Computed values

PET-OMAD-S+D3(BJ) (machine-learned potential) predicts that Sn2GeSe6 in P-31m has an elastic stiffness constant C44 of 12.49 GPa and a Poisson's ratio νH in the Hill approximation of 0.328.
PET-OMAD-S (machine-learned potential) predicts that HfZrN2 in P3m1 has an elastic stiffness constant C44 of 191.4 GPa and a Poisson's ratio νH in the Hill approximation of 0.260.